DFT results

formula, symmetry, method, computed bandgap energy [eV]
Ba4 Bi2 Ca1 O2, P4/mmm, HISS+SOC, 0.2